| Formula | Space group | Case | Method | Remark | Result |
|---|---|---|---|---|---|
| BaK2Si4 | Ima2, No. 46 | +1.5% biaxial strain in the (001) plane, other dimensions held | DFT-PBE | - | calculated direct band gap 1.365 eV |
| Co2Fe3V3 | P-4m2, No. 115 | +1% biaxial strain in the (001) plane | DFT-r2SCAN | doubtful | net spin moment 1.1 μ_B/atom |
| β-CrPO4 | - | +3% biaxial strain in the (001) plane, other dimensions held | DFT-PBEsol | not the ground state | net spin moment 0.5 μ_B/atom |
| NiCo3Fe4 | P4/mmm, No. 123 | +1% uniaxial strain along [110] | EAM (force field) | - | energy relative to the unstrained structure 0.214 meV atom⁻¹; uniaxial stress (tension positive) 0.602 GPa |
| SnFeLa2S6 | Fm-3m, No. 225 | - | LAK | - | DOS near EF (about ±0.2 eV) 0.368 states/eV per atom; near-EF spin polarization -64.09 %; largest single-site spin moment (m_max) 3.326 μ_B |
| Pb2In | I4/mmm | on the lattice of Hg2In | DFT-PBEsol | - | ⟨dNN⟩ 3.121 Å; mean Pb-site bond distance (CN = 14) 3.374 Å |
| CoTe | P6_3/mmc, No. 194 | - | DFT-r2SCAN | - | volume per atom 17 Å3/atom |
| CuInCo2 | Cm, No. 8 | - | DFT-PBEsol | - | volume per atom 13 Å3/atom |
| Hf4S2Se3Te3 | P3m1, No. 156 | -1% uniaxial strain along [1-100] | PBE+D3(BJ) | - | volume per atom 25 Å3/atom |
| TiSiO4 | P2, No. 3 | -0.8% uniaxial strain along [010] | DFT-PBEsol | - | lattice constant a 5.820 Å; b lattice parameter 5.288 Å; length of lattice vector c 9.253 Å; volumetric mass density 2.448 g/cm3; ⟨dNN⟩ 1.676 Å; minimum distance from O to its nearest neighbors 1.626 Å |
| Te2MoO9 | P4/mmm, No. 123 | at 2.5 GPa | DFT-PBE | - | lattice constant a 3.810 Å; length of lattice vector c 11.43 Å; volumetric mass density 4.956 g/cm3; ⟨dNN⟩ 1.900 Å; minimum distance from Te to its nearest neighbors 1.905 Å; d_max from Te to its first coordination shell 1.921 Å |
| ZrTiSi2 | Pmmm | - | DFT-PBE | - | E_f -0.5 eV per atom |
| Mo2S3Se | - | ultrathin sheet, +1% biaxial strain in its plane | HSE06@PBE | - | calculated bandgap energy 2.2 eV |
| In2GaAlAs4 | Cm | - | HSE06@PBE | - | calculated direct band gap 0.898 eV |
| CdP | Pbca, No. 61 | on the lattice of CdAs | DFT-PBE | doubtful: the gap is so narrow that the bands may be inverted | directional harmonic mean hole mass ⟨1/mh*⟩⁻¹ 0.321 m0 |
| Rb3As5O9 | P31m, No. 157 | on the lattice of Cs3As5O9 | DFT-PBEsol | doubtful | directional harmonic mean hole mass ⟨1/mh*⟩⁻¹ 1.954 m0 |